First-principles data

| Compound | Space group | Case | Functional | Remark | Result |
|---|---|---|---|---|---|
| hydroxylated wurtzite ZnO(10-10) with 3.0 terminal OH, 3.0 bridging OH and 3.0 H₂O per nm² | - | reaction O-H* + AlMe3 → O-AlMe2* + CH4 (first ligand exchange), lateral cell area of 1.34 nm² | r2SCAN+rVV10 | - | transition-state interatomic distance of the H–C bond made in the reaction 1.33 Å; transition-state interatomic distance of the Al–O bond made in the reaction 1.82 Å; d(O–H) at the TS (bond cleaved) 1.33 Å; d(Al–C) at the TS (bond cleaved) 2.14 Å; νi(TS), lower bound 914 cm^-1 |
| hydroxylated monoclinic HfO2(001), with 7.6 bridging OH per nm² | - | C atom (in C7H12HfNO; bonded to 3 H and N; one of 2 alike) of the adsorbed product of the step O-Hf(C5H5)(NMe2)2* + H2O → O-Hf(C5H5)(NMe2)(OH)* + HNMe2 (earlier: HfCp(NMe2)3 binds at O-H and loses NMe2 as HNMe2), coverage 0.95 per nm² | r2SCAN ΔSCF on r2SCAN+rVV10 geometries | not checked against measurements; the product may have lower forms | XPS C 1s chemical shift referenced to C bonded to 3 H and one N in gaseous tris(dimethylamido)cyclopentadienylhafnium -0.38 eV; initial-state term of the carbon 1s core-level shift (CLS), taking carbon bonded to 3 H and N in an isolated (C₅H₅)Hf[N(CH₃)₂]₃ molecule as zero 0.63 eV; C 1s binding energy shift due to final-state effects (reference: C attached to 3 H and one N in an isolated CpHf(NMe2)3 molecule) -1.01 eV |
| amorphous InZnO_x (In/Zn = 1/1) | - | O atom (bonded to 1 In and 3 Zn; 3.04 Å from the defect) at an O vacancy holding one H (charge -1; as H on metal; the missing O was bonded to 1 In and 3 Zn; nearest metals Zn at 2.2 Å, Zn at 2.2 Å, Zn at 2.2 Å, In at 2.3 Å and Zn at 2.7 Å) | r²SCAN | not checked against measurements; a learned potential made the glass; it may ionize in a larger cell; metals trap two of the electrons, and in HSE06 such forms are almost never as stable as charge +1; without the cell's charged background, about 0.2 eV higher per unit of positive charge; with the core hole its sign may differ | O 1s BE shift (initial state only) vs. mean O BE of the defect-free film 0.14 eV; initial-state contribution to the O 1s binding energy shift, referenced to the same atom with no defect present 0.32 eV |
| α-cristobalite SiO2(101) with 4.9 single silanols per nm² | - | reaction O-AlMe(OiPr)* + N2H4 → O-Al(OiPr)(NHNH2)* + CH4 (co-reactant's ligand exchange; following O-H* + AlMe2(OiPr) → O-AlMe(OiPr)* + CH4; the grafted Al is bonded to one O and one OH of the surface), 1.63 nm² cell | r2SCAN+rVV10 | - | TS bond length of the new H-C bond 1.43 Å; TS bond length of the new Al-N bond 1.89 Å; TS bond length of the scissile N-H bond 1.37 Å; TS bond length of the scissile Al-C bond 2.12 Å; lower bound on the magnitude of the unstable-mode frequency at the transition state 1316 cm^-1 |
| bare β-Ga2O3(010) | - | ordered monolayer of the alcohol C4H10O (R-OH → RO* + H*, R = butyl, H* on a surface anion), 2.91 molecules per nm², 2 per cell | rev-vdW-DF2 | not checked against measurements; the uncoated surface has a lower, rebuilt form | energy change per molecule on reaction of the gas with the uncoated surface (negative if energy is released) -2.23 eV; ΔE_rxn per unit area (vs uncoated surface + gas, negative if exothermic) -6.5 eV/nm² |
| (CH₃)₂NNH₂* dissociation into CH₃N(CH₂)NH₂* + H* on the Ir(111) surface at an acac coverage of 3.1 nm⁻² | - | 1.61 nm² cell, acac: acetylacetonate | RPBE//rev-vdW-DF2 | the layer has a lower arrangement that the search missed; the layer rearranges into a higher form than its reference, and a lower one may exist; the search may have missed a lower arrangement of the layer | transition-state energy referenced to the vapor-phase reactant 2.57 eV |
| wurtzite GaN | P6₃mc | Li–In complex (Li_Ga–In_Ga), charge 0, spin 1, about C1 symmetry, nucleus: Ga with 4 N at 1.91 to 1.96 Å, 1.96 Å from the atom with the most spin | DD-PBE0 on HSE06 geometries | the isotropic part lacks core polarization | isotropic hyperfine parameter a(⁶⁹Ga) -45.8 MHz; b(⁶⁹Ga) (axial hf term, A∥ = a + 2b) 1.16 MHz |
| formation of SiH(ONH₂)(SiH₃)(OSiH₃) and SiH₄ from NH₂OH and SiH(SiH₃)₂(OSiH₃) in aqueous solution | - | 1 M in pure H2O, no dissociation, no explicit solvent waters | r2SCAN-D4/SMD//B3LYP-D4 | checked against only a few measurements | ΔG_rxn at 25 °C -93.6 kJ/mol |
| the reaction Co(CH2CHCH2)(CO)3* → Co(CH2CHCH)(CO)3* + H* on Si-terminated CoSi2(111) precovered with 8.1 H per nm² | - | 1.49 nm² cell | harmonic transition-state theory on rev-vdW-DF2 | this method missed its lab check on clean surfaces' barriers; the layer has a lower arrangement that the search missed; the barrier may be far too high, as the path may not begin at the reactant's lowest pose; any barrier to entering the layer is left out; may be too fast, as any rise to the separated fragments isn't counted | log10(sr) at 300 °C, with sr the reactive sticking coefficient without blocking by the layer -2.3 |
| reaction Sc(Me-amd)3* → Sc(Me-amd)2* + Me-amd* on Al/Sc-terminated Al3Sc(111) precovered with 2.0 Me-amd per nm² | - | 2.03 nm² cell, Me-amd: N,N'-dimethylacetamidinate | rev-vdW-DF2 | the layer rearranges into a higher form than its reference, and a lower one may exist | stretched Sc-N bond length in the TS geometry (bond breaking) 3.60 Å; imaginary frequency of the transition state (magnitude, rigid slab) 88 cm^-1; Bader charge on the adsorbate in the transition state (net) -0.69 e; zero-point energy correction to the forward activation energy 0.06 eV |
| otherwise clean Si(111)-2×2 with adatoms | - | reaction F* + H* → HF(g) (recombinative desorption) at an adatom and the nearest rest atom (Si-F and Ge-H), 1.54 nm² cell | HSE06-D3(BJ)//r2SCAN+rVV10 | r2SCAN+rVV10 missed its lab check on barriers | E_act 2.60 eV; reverse reaction barrier relative to the adsorbed product state 0.47 eV |
| CH₃OH on N(CH₃)₂/Mo(321) at a precoverage of 3.6 N(CH₃)₂/nm² | - | lateral cell area: 1.11 nm² | rev-vdW-DF2 | - | d_min(O–Mo), adsorbate O to surface Mo 2.40 Å; d_max(C-H) within the adsorbate 1.11 Å; carbon–oxygen bond length in the adsorbate 1.44 Å; oxygen–hydrogen bond length in the adsorbate 0.99 Å |
| elementary step CH₃OH* → CH₂OH* + H* on PF₃-covered Rh(111) with 3.0 preadsorbed PF₃ per nm² | - | lateral cell area: 1.01 nm² | optB88-vdW//rev-vdW-DF2 | the same calculation in rev-vdW-DF2 missed its lab check on clean surfaces' barriers; any barrier to entering the layer is left out | transition-state energy referenced to the vapor-phase reactant -0.08 eV |
| clean Ge(100) surface in the p(2×2) buckled-dimer reconstruction | - | etch step (*Ge)2(*GeI)GeI → the surface without it + GeI2(g) (GeI2 leaving, with its neighbour's I; once the site has reacted with 1 I2), A = 1.28 nm² per surface cell | RPBE//r2SCAN+rVV10 | r2SCAN+rVV10 missed its lab check on barriers; a structure isn't fully relaxed; for the first to leave a perfect terrace; the products lie above the transition state; the saddle covers only part of the step | E_act 1.57 eV |
| alpha-Al₂O₃ | R-3c | H–Ga complex (Hᵢ–Ga_Al), N↑ − N↓ equivalent to 0 μB at q = -1 and 1 μB at q = -2 | HSE | - | offset ΔQ of the potential energy curve minima for charge states -1 and -2 2.21 amu^½ Å; largest atom displacement on changing charge state, -1/-2 0.18 Å |
| Si(100)-(2×1), with one H on each dimer atom | - | one impact of a neutral 50 eV Ar atom, incident along the normal, on a line that passes 0.35 Å from H 1.4 Å above the top and 0.28 Å from Si at the top, slab at 0 K, at the moment of the greatest force on the projectile | PBEsol on r2SCAN geometries | not checked against measurements; one trajectory, not a mean | potential energy relative to the slab at rest and the projectile at infinity 17.49 eV |